{"compound": "V2W6Sn", "space_group": "Immm", "method": "PET-OMAD-S (machine-learned potential)", "Hill-averaged shear modulus GH [GPa]": 92.31, "Hill Young's modulus EH [GPa]": 245.6, "maximum zone-centre vibrational frequency of the computational cell [cm⁻¹]": 278.9, "energy relative to the composition-weighted average of V8Sn and W8Sn in their I4/mmm forms [meV/atom]": -18.99, "Poisson's ratio νH in the Hill approximation": 0.331, "aggregate compressional wave velocity VP [km s⁻¹]": 4.825}
{"compound": "CoAu5", "system": "(101) film, about 11 Å thick ({331} on the underlying cubic axes)", "method": "DFT-HSE06", "electronic density of states near the Fermi level (within about 0.2 eV) [states/eV per atom]": 0.274, "spin polarization around the Fermi energy [%]": -4.18, "highest spin moment of any atom [Bohr magnetons]": 2.385}
{"compound": "strontium chromium nitride Sr2CrN3", "space_group": "P-1, no. 2", "system": "(001) facet, 18.1 Å film", "method": "DFT-r2SCAN", "computed bandgap energy [eV]": 1.09}
{"compound": "Nb-Au compound Nb8Au", "space_group": "I4/mmm, no. 139", "system": "(101) facet, 12.7 Å film", "method": "DFT-r2SCAN", "⟨dNN⟩ [Å]": 2.745, "z_max − z_min of the slab's atomic positions [Å]": 11.28, "shortest interatomic contact [Å]": 2.611}
{"compound": "radium calcium arsenide RaCa2As2", "space_group": "P-3m1, no. 164", "system": "(11-20) facet, 12.2 Å film", "method": "HISS+SOC", "E_vac − E_CBM [eV]": 2.43}
{"compound": "nickel antimonide Ni3Sb", "space_group": "I4/mmm, no. 139", "method": "EV93", "electronic density of states near the Fermi level (within about 0.2 eV) [states/eV per atom]": 0.549}
{"compound": "scandium zirconium nitride Sc2ZrN3", "space_group": "P-3m1, no. 164", "system": "Pb_Zr, 1 in 4", "method": "DFT-r2SCAN", "ΔE_sub [eV]": 7.52}
{"compound": "Heusler Co2MnGe", "system": "Mg_Mn, 1 in 8", "method": "PBEsol+DMFT", "largest lasting magnetic moment of any d shell in the paramagnetic regime [Bohr magnetons]": 3.452, "maximum short-time (τ = 0) d-shell moment [Bohr magnetons]": 3.625}
{"compound": "magnesium rhodium germanide MgRh4Ge6", "space_group": "I-42m, no. 121", "system": "(001) facet, 9.0 Å film", "method": "optPBE-vdW", "electronic density of states near the Fermi level (within about 0.2 eV) [states/eV per atom]": 0.432}
{"compound": "Rh-Pt-Al compound RhPt2Al4", "space_group": "R-3m, no. 166", "method": "PBEsol+DMFT", "largest lasting magnetic moment of any d shell in the paramagnetic regime [Bohr magnetons]": 0.000, "maximum short-time (τ = 0) d-shell moment [Bohr magnetons]": 1.116, "QP mass enhancement": 1.017}
{"compound": "indium bismuth telluride In4BiTe2", "space_group": "I41/amd, no. 141", "system": "Cl_Te, 1 in 8", "method": "DFT-HSE06", "computed gap between the highest occupied and lowest unoccupied levels [eV]": 0.000}
{"compound": "ScRh2NiB", "space_group": "P4/mmm", "system": "Mn substituting for Rh, 1 in 12", "method": "DFT-r2SCAN", "lattice parameter a [Å]": 4.094, "c-axis lattice parameter [Å]": 3.865, "⟨d⟩ from the doped site to its 2 NNs [Å]": 1.972, "per-atom volume change ΔV/V0 [%]": -0.054}
{"compound": "Zr-Pd-Zn-Al compound Zr3Pd3Zn2Al", "space_group": "Amm2, no. 38", "method": "DFT-r2SCAN", "lattice parameter a [Å]": 3.498, "unit-cell parameter b [Å]": 12.55, "c-axis lattice parameter [Å]": 7.126}
{"compound": "La2Ir2Ga3", "space_group": "C2/m", "method": "DFT-r2SCAN", "ΘD (elastic) [K]": 232.1}
{"compound": "Mg-Sn compound MgSn3", "space_group": "I4/mmm, no. 139", "system": "Va_Mg (q = 0), 32-atom cell", "method": "DFT-HSE06", "electronic density of states near the Fermi level (within about 0.4 eV) [states/eV per atom]": 0.466}
{"compound": "CuScSSe", "space_group": "C2/m, no. 12", "system": "(100) facet, 18.6 Å film", "method": "HISS", "ionization potential [eV]": 5.56}
{"compound": "Pd-Au compound Pd5Au", "space_group": "C2/m, no. 12", "system": "Au_Pd (q = 0) (site 3 of 3), 36-atom cell", "method": "HISS", "electronic density of states near the Fermi level (within about 0.4 eV) [states/eV per atom]": 1.005}
{"compound": "titanium boride Ti3B4", "space_group": "Immm, no. 71", "method": "DFT-r2SCAN", "electronic density of states near the Fermi level (within about 0.2 eV) [states/eV per atom]": 0.311}
{"compound": "Ta2MoVS8", "space_group": "Pmm2", "system": "neutral S-on-Ta antisite (site 1 of 2), 24-atom cell", "method": "HSE06+D3(BJ)", "electronic density of states near the Fermi level (within about 0.4 eV) [states/eV per atom]": 0.153, "spin polarization around the Fermi energy [%]": -5.10, "net μ_spin per cell [Bohr magnetons]": 4.659, "highest spin moment of any atom [Bohr magnetons]": 1.494}
{"compound": "scandium palladium phosphide ScPdP", "space_group": "P31m, no. 157", "method": "DFT-r2SCAN", "lattice parameter a [Å]": 6.602, "c-axis lattice parameter [Å]": 3.776}
{"compound": "Pt-Ni-Cu compound PtNiCu2", "space_group": "I4/mmm, no. 139", "system": "Mn_Ni, 1 in 8", "method": "DFT-PBEsol", "electronic density of states near the Fermi level (within about 0.4 eV) [states/eV per atom]": 1.161, "spin polarization around the Fermi energy [%]": -4.33, "net μ_spin per cell [Bohr magnetons]": 5.079, "highest spin moment of any atom [Bohr magnetons]": 3.591}
{"compound": "platinum(IV) sulfide", "space_group": "Fd-3m, no. 227", "system": "(001) facet, 12.5 Å film", "method": "DFT-PBEsol", "ionization potential [eV]": 5.52}
{"compound": "barium nickel fluoride Ba2NiF6", "space_group": "P-3m1, no. 164", "system": "(10-10) facet, 9.9 Å film", "method": "DFT-PBEsol", "highest spin moment of any atom [Bohr magnetons]": 1.652}
{"compound": "Hf-Ir-Rh compound HfIrRh2", "space_group": "P4/mmm, no. 123", "system": "O_i (q = 0), 32-atom cell", "method": "DFT-r2SCAN", "electronic density of states near the Fermi level (within about 0.4 eV) [states/eV per atom]": 0.713}